Simulation summary

According to LDA on r²SCAN geometries, the I3 (T2) fault on the (0001) plane of Ru (#194) (remark: not checked against measurements) has a planar fault energy of 835 mJ/m². According to HSE06 on r²SCAN geometries, the twin lamella three spacings thick on (111) in SiC (F-43m) (both faces together) (remark: not checked against measurements) has a planar fault energy of -12.4 mJ/m². At the LDA on r²SCAN geometries level, the antiphase boundary on (112) in GaSb (F-43m) (mean of two inequivalent boundaries) (remark: not checked against measurements; the two boundaries charge each other, so it depends on their spacing) shows a planar fault energy of 268 mJ/m². At the DFT-r2SCAN level, the I2 stacking fault on (0001) in a random hcp Ru0.833Ta0.167 alloy (without segregation) (remark: this method missed its lab check) shows a fault energy per unit area of 358 mJ/m². At the PBEsol on r²SCAN geometries level, the inversion domain boundary described by Holt's model, with (10-10) boundary plane, in AlN (#186) (with an in-plane translation away from the ideal structure) (remark: not checked against measurements) shows a planar fault energy of 5707 mJ/m². According to LDA on r²SCAN geometries, the I1 stacking fault on (0001) in InN (P63mc) (under 3% tensile strain along the plane's normal, counting the work against that constant stress) (remark: not checked against measurements) has a planar fault energy of 24.8 mJ/m². At the LDA on r²SCAN geometries level, the antiphase domain boundary on (110) in InP (#216) (laterally shifted from the ideal geometry, under 2% biaxial tension in the fault plane) (remark: not checked against measurements) shows a planar fault energy of 357 mJ/m². According to DFT-r2SCAN, the (111) intrinsic stacking fault in GaP (#216) (short supercell) (remark: this method missed its lab check on alloys) has a planar fault energy of 47.0 mJ/m².